{"formula": "neutral C atom interacting with a neutral Cd atom in vacuum", "case": "lowest electronic state found, relative to the separate atoms", "xc": "scalar-relativistic LDA", "remark": "not checked against measurements", "interaction energy at a separation of 0.15 Å [eV]": 9478.8, "interaction energy at a separation of 0.2 Å [eV]": 5567.1, "interaction energy at a separation of 0.25 Å [eV]": 3490.9, "interaction energy at a separation of 0.3 Å [eV]": 2284.6, "interaction energy at a separation of 0.35 Å [eV]": 1560.7, "interaction energy at a separation of 0.4 Å [eV]": 1110.8}